Simulation summary

crystal & symmetry & method & calculated absorption onset relative to the band gap [eV] & direct optical absorption onset E_onset at 10 μm⁻¹ [eV] & α_dir(589 nm) [per μm] & ideal PCE at 0.5 μm absorber thickness (direct transitions only) [%] \\
\hline
CsPbVS4 & P2_1/m, monoclinic & r2SCAN+rVV10 shifted to the HSE06 gap & 0.16 & 2.78 & 0.00 & 9.5 \\